Mo(110)-(2×1)-O (θ = 1/2, 3-fold hollow sites), O atom (bonded to H and S; donating an H bond to O) of intact adsorbed MeSO3H, θ = 0.89 nm⁻² by PBEsol ΔSCF on r2SCAN+rVV10 geometries (remark: not checked against measurements; at best metastable, as a reacted form is lower) -> core-level O 1s binding-energy shift (relative to O bonded to H and S in gaseous MeSO3H, after adding the adsorbate-free surface's work function) -1.94 eV
amorphous multicomponent oxide with In, Ga and Zn cations in a mole ratio of 1:3:2, O atom (neighbours Ga at 1.85 Å (which has 4 O), In at 2.14 Å (4 O), Zn at 2.14 Å (4 O), Zn at 2.16 Å (5 O); 2.4 Å from the defect) at an O vacancy (charge +2; the missing O was bonded to 1 In, 1 Ga and 2 Zn; nearest metals In at 2.4 Å, Zn at 2.5 Å, Zn at 2.8 Å, Ga at 3.0 Å and Ga at 3.3 Å) by LAK ΔSCF on r2SCAN geometries (remark: not checked against measurements; a learned potential made the glass; without the cell's charged background, about 0.2 eV higher per unit of positive charge) -> core-level O 1s binding-energy shift (relative to its element's mean in the defect-free film) 0.34 eV